Calculated properties

Calculations on rhombohedral LaAlO₃(101̄4) (distorted by relaxation)/RuO₂(100) with r²SCAN+rVV10 (remark: an idealized interface; this method failed its lab check) yield an inverse interfacial capacitance density in the optical limit of 1.2 m²/F and a ΔEOT (frozen ions) of 0.4 Å.

With r²SCAN+rVV10, we obtain for LaOCl(001)/Pd(100) (remark: an idealized interface; this method failed its lab check) an inverse interfacial capacitance density in the optical limit of -1.4 m²/F and a ΔEOT (frozen ions) of -0.5 Å.

With r²SCAN+rVV10, we obtain for rhombohedral LaAlO₃(112̄0) (distorted by relaxation)/CoSi₂(110) (remark: an idealized interface; this method failed its lab check) an inverse interfacial capacitance density in the optical limit of -0.5 m²/F and a ΔEOT (frozen ions) of -0.2 Å.

Calculations on PbZrO₃(001) (distorted by relaxation)/Mo₂N(001) with r²SCAN+rVV10 (remark: carriers leaked into the film; an idealized interface; this method failed its lab check) yield an inverse interfacial capacitance density in the optical limit of -0.7 m²/F and a ΔEOT (frozen ions) of -0.2 Å.

With r²SCAN+rVV10, we obtain for monoclinic HfO₂(111̄)/Ta(100) (remark: an idealized interface; this method failed its lab check) an inverse interfacial capacitance density in the optical limit of -2.7 m²/F and a ΔEOT (frozen ions) of -0.9 Å.

Calculations on Fm-3m MgO(100) on graphene with r²SCAN+rVV10 (remark: an idealized interface; this method failed its lab check) yield an inverse interfacial capacitance density in the optical limit of 8.7 m²/F and a ΔEOT (frozen ions) of 3.0 Å.

Calculations on Pca21 HfO2(210) on P-6m2 WC(11-20) with r²SCAN+rVV10 (remark: an idealized interface; this method failed its lab check) yield an inverse interfacial capacitance density in the optical limit of 1.8 m²/F and a ΔEOT (frozen ions) of 0.6 Å.

With r²SCAN+rVV10, we obtain for monoclinic HfZrO₄(001)/TaC(100) (remark: an idealized interface; this method failed its lab check) an inverse interfacial capacitance density in the optical limit of -0.2 m²/F and a ΔEOT (frozen ions) of -0.1 Å.